Simulation summary

amorphous Ta2O5 with 4.7 OH per nm², reaction O-HfCl3* + H2O → O-HfCl2(OH)* + HCl (co-reactant's ligand exchange; following O-H* + HfCl4 → O-HfCl3* + HCl; the grafted Hf is bonded to two O and one OH of the surface), 1.27 nm² cell by transition-state theory on ωB97M-V//r²SCAN+rVV10 (remark: r2SCAN+rVV10 missed its lab check on barriers; a lower path may exist; one patch of a glass that a learned potential made; other bonds change too; the barrier may be largely the molecule's release from another site; the products lie above the transition state) → log10 of the rate constant of crossing the barrier in s⁻¹ (from the adsorbed state, 400 °C) 6.3
Si (silicon), Te_Si-V_Si complex, charge -2 by r²SCAN (remark: such values missed their lab check; one k-point can split like atoms by about 0.3 eV; the frozen core may make Si's shifts 10 to 20% too large) → initial-state Si 2p binding-energy shift from the perfect crystal (mean over 6 atoms 2.9 Å from the defect's centre) -0.70 eV, initial-state Si 2p binding-energy shift from the perfect crystal (mean over 3 atoms 4.0 Å from the defect's centre) -0.58 eV, initial-state Si 2p binding-energy shift from the perfect crystal (mean over 6 atoms 4.8 Å from the defect's centre) -0.44 eV
InGaZnO₄ in the amorphous phase, O atom (bonded to 1 In, 1 Ga and 1 Zn; 3.90 Å from the defect) at an O vacancy holding one H (charge +1; as H on metal; the missing O was bonded to 3 In; nearest metals In at 2.0 Å, In at 2.1 Å, In at 2.3 Å, Zn at 3.1 Å and In at 3.1 Å) by HSE06 on r²SCAN geometries (remark: such values missed their lab check; a learned potential made the glass) → quadrupole coupling C_Q of ¹⁷O 4.51 MHz
defective WZ ZnO with an uncompensated vacancy fraction of 6.25% on the O sublattice, stress-free, Zn48O45 cell, uniform polarization reversal through the layered hexagonal structure by r²SCAN+rVV10 (remark: not checked against measurements) → switching barrier 124.5 meV per formula unit, energy of the reversed state relative to the start, with the dopants left in place 0.0 meV per formula unit, spontaneous polarization (half the charge switched along c) 86.9 μC/cm²
polar Pca2₁ phase of HfO₂ with 6.25 cat.% In and compensating vacancies on 1.56% of O sites, (111) film at +2% biaxial strain, one quasi-random Hf30In2O63 cell by LDA (remark: not checked against measurements) → calculated band gap (counting any defect levels) 3.52 eV
AlN (aluminum nitride), N_Al, net spin 1 μB at charge -3 and 0 μB at charge -4, in a metastable form at charge -3 by HISS (remark: an unsure charge correction) → mass-weighted displacement ΔQ between the charge states (-3/-4) 5.01 amu^½ Å, largest displacement of an atom between the charge states (-3/-4) 0.85 Å
Mo (space group Im-3m), Al-F pair (Al on Mo's site and F off-centre on a vacant Mo site), 108-site supercell by r²SCAN (remark: not checked against measurements; may include binding to the vacancy beside F; may not be converged with the k-mesh; only an order of magnitude, with no vibrational entropy) → log10 of the equilibrium pairing constant (the pairs' concentration over the product of the lone atoms', all per host atom, in dilute solution at 100 °C) 3.8, log10 of the equilibrium pairing constant (the pairs' concentration over the product of the lone atoms', all per host atom, in dilute solution at 400 °C) 2.5
Mo–Xe pair (neutral atoms, isolated), lowest electronic state found, relative to the separate atoms by scalar-relativistic CCSD(T) (remark: not checked against measurements) → interaction energy (1.4 Å apart) 60.57 eV, interaction energy (1.5 Å apart) 41.20 eV, interaction energy (1.6 Å apart) 28.12 eV, interaction energy (1.8 Å apart) 13.23 eV, interaction energy (2 Å apart) 6.369 eV, interaction energy (2.4 Å apart) 1.622 eV
SiO₂(101) (α-cristobalite, 4.9 single silanols/nm²), band of the Si-O stretch of O bonded to Hf and Si (mixed with the Hf-O stretch of O bonded to Hf and Si; one mode per cell) at the reacting site before the step Hf-O-H* + HfCl4 → Hf-O-HfCl3* + HCl (earlier: HfCl4 binds at O-H and loses Cl as HCl, then H2O replaces the grafted group's Cl with OH, releasing HCl (three times)), 1.6 nm² cell by PBEsol (remark: not checked against measurements; rough, from few k-points) → infrared intensity (per cell, summed over both in-plane directions) 32 km/mol
bare NiAl(110), surface Al atom (bonded to 6 Ni and 4 Al, and to F of the adsorbate; 0.1 Å above the adsorbate-free surface's top heavy atom; one of 2 alike) beside reacted F2 (split into 2 × F (on Al)), coverage 1.08 per nm² by r²SCAN+rVV10 (remark: other products may be lower) → shortest bond length Al-Ni 2.48 Å, longest bond length Al-Ni 2.67 Å, shortest bond length Al-Al 2.81 Å, longest bond length Al-Al 3.01 Å, bond length Al-F (to the adsorbate) 1.93 Å
Cu(111) (clean surface), Cl atom (bonded to 3 Cu of the surface) of the adsorbed product of the step MoCl5 → MoCl4* + Cl*, coverage 1.14 per nm² by r²SCAN ΔSCF on r²SCAN+rVV10 geometries (remark: not checked against measurements; the product may have lower forms) → core-level Cl 2p3/2 binding-energy shift (relative to Cl bonded to H in gaseous HCl, after adding the adsorbate-free surface's work function) -4.24 eV, initial-state part of the Cl 2p3/2 shift (relative to Cl bonded to H in gaseous HCl, after adding the adsorbate-free surface's work function) 0.09 eV, final-state (screening) part of the Cl 2p3/2 shift (relative to Cl bonded to H in gaseous HCl, after adding the adsorbate-free surface's work function) -4.33 eV
formation of neutral [Al(C₃H₂O₄)(OH)(H₂O)₃] and H⁺ from the [Al(C₃H₂O₄)(H₂O)₄]⁺ cation in water, ligand, in any protonation state: malonate by ωB97M-V/SMD//B3LYP-D4 with 12 explicit outer waters plus a DLPNO-CCSD(T) correction found without them (remark: the same calculation in ωB97M-V/SMD missed its lab check; the method's mean absolute error on like measurements is 1.9 log units) → pKa at 25 °C 7.7